Crystal & Space group & Method & Result \\
\hline
CoIr3 & R-3m & DFT-r2SCAN & plasma frequency 7.83 eV; root-mean-square Fermi velocity 5.96 ×10⁵ m/s; λ × ρ0 5.23 ×10⁻¹⁶ Ω m²; minimum unscreened plasma frequency 6.21 eV; max. plasma freq. 8.52 eV; electrical resistivity times electron mean free path (ρ·λ) for transport along the best axis 4.52 ×10⁻¹⁶ Ω m² \\
Zr2Ti5Co2Rh & P4/mbm & DFT-r2SCAN & plasma frequency 2.42 eV; root-mean-square Fermi velocity 1.96 ×10⁵ m/s; λ × ρ0 18.7 ×10⁻¹⁶ Ω m²; minimum unscreened plasma frequency 1.87 eV; max. plasma freq. 3.25 eV; electrical resistivity times electron mean free path (ρ·λ) for transport along the best axis 11.3 ×10⁻¹⁶ Ω m² \\
Sr2Pt6BP & R-3m & DFT-r2SCAN & plasma frequency 3.23 eV; root-mean-square Fermi velocity 4.80 ×10⁵ m/s; λ × ρ0 24.2 ×10⁻¹⁶ Ω m²; minimum unscreened plasma frequency 3.20 eV; max. plasma freq. 3.24 eV; electrical resistivity times electron mean free path (ρ·λ) for transport along the best axis 23.9 ×10⁻¹⁶ Ω m² \\
CoNi5Pd2 & Immm & DFT-r2SCAN & plasma frequency 5.47 eV; root-mean-square Fermi velocity 4.09 ×10⁵ m/s; λ × ρ0 8.57 ×10⁻¹⁶ Ω m²; minimum unscreened plasma frequency 4.69 eV; max. plasma freq. 6.23 eV; electrical resistivity times electron mean free path (ρ·λ) for transport along the best axis 6.11 ×10⁻¹⁶ Ω m² \\
LaPdGeP & P4/nmm & DFT-r2SCAN & plasma frequency 3.75 eV; root-mean-square Fermi velocity 5.21 ×10⁵ m/s; λ × ρ0 18.7 ×10⁻¹⁶ Ω m²; minimum unscreened plasma frequency 2.14 eV; max. plasma freq. 4.34 eV; electrical resistivity times electron mean free path (ρ·λ) for transport along the best axis 14.0 ×10⁻¹⁶ Ω m² \\
Fe6CoRu & R-3m & DFT-r2SCAN & plasma frequency 3.32 eV; root-mean-square Fermi velocity 3.27 ×10⁵ m/s; λ × ρ0 17.1 ×10⁻¹⁶ Ω m²; minimum unscreened plasma frequency 3.06 eV; max. plasma freq. 3.44 eV; electrical resistivity times electron mean free path (ρ·λ) for transport along the best axis 16.3 ×10⁻¹⁶ Ω m² \\
Ni2TiGe & Fm-3m & DFT-r2SCAN & plasma frequency 3.77 eV; root-mean-square Fermi velocity 3.59 ×10⁵ m/s; λ × ρ0 12.6 ×10⁻¹⁶ Ω m² \\
Sc6CuAs2 & P-62m & DFT-r2SCAN & plasma frequency 2.25 eV; root-mean-square Fermi velocity 2.74 ×10⁵ m/s; λ × ρ0 27.4 ×10⁻¹⁶ Ω m²; minimum unscreened plasma frequency 1.59 eV; max. plasma freq. 3.17 eV; electrical resistivity times electron mean free path (ρ·λ) for transport along the best axis 14.0 ×10⁻¹⁶ Ω m² \\